DFT results

cubic Na3SbSe4 (space group I-43m) / HSEsol / net moment 0.00 μB/atom
K2ZnMnF6 (space group Fm-3m) / DFT (r2SCAN) / bulk modulus 78 GPa